Calculated properties

r2SCAN+rVV10 run on single strontium adatom on suspended monolayer MoSe2 (1H polytype) without defects, at the transition state for passing through finished: distance from the sheet's mid-plane = 0.00 Å, Bader charge of Sr = 1.17 e, Hirshfeld moment of Sr = 0.00 μB, net spin moment = 0 μB, shortest Sr-Mo distance = 2.44 Å, shortest Sr-Se distance = 2.68 Å
rev-vdW-DF2//r2SCAN+rVV10 run on clean Cu(111), reaction SiMe(NMe2)3 → SiMe(NMe2)2* + NMe2* (SiMe(NMe2)3 = tris(dimethylamino)(methyl)silane), 0.88 nm² cell (remark: not checked against measurements) finished: reaction energy (from the separated reactants to the adsorbed products, with the surface annealed) = -0.13 eV
HSE run on beta-Si3N4, As at the Si position, net spin 1 μB at charge 0 and 0 μB at charge -1, in a metastable form at charge -1 (remark: one charge is never the lowest (negative U); such energies were too low in their lab check) finished: vertical emission energy if radiative (electron capture at charge 0) = 1.06 eV, vertical photoionization energy (electron release from charge -1) = 3.79 eV, vertical emission energy if radiative (hole capture at charge -1) = 1.98 eV, vertical photoionization energy (hole release from charge 0) = 4.70 eV
r2SCAN on HSE06 geometries run on Hf1 O4 Zr1 (Pc, no. 7), La at the Hf position, polar orthorhombic phase, Hf and Zr in alternate (001) planes, charge +1, spin 1, about C1 symmetry, nucleus: O with 2 Hf at 2.14 to 2.20 Å, 1 Zr at 2.28 Å and 1 O at 2.31 Å, with the most spin (remark: a lower, rearranged state exists; the defect's images may have set the spin's place; in a test radical the isotropic part was over 25% off the all-electron value) finished: isotropic ¹⁷O hyperfine coupling a = -41.0 MHz, axial ¹⁷O hyperfine coupling b (A∥ = a + 2b) = -43.4 MHz